compound & symmetry & theory & formation energy per atom [eV per atom] \\
\hline
SrSn2Se4 & Cmcm & r²SCAN+rVV10 & -1.0 \\